First-principles data

Crystal & Space group & System & Method & Specific surface energy [J/m2] \\
\hline
ErZr3Ru4 & Im-3m, cubic & (211) surface & r²SCAN & 2.35 \\